Computed values

intermetallic Mg2PdAu4 [#139] / r2SCAN / density of states at the Fermi energy 0.27 per eV per atom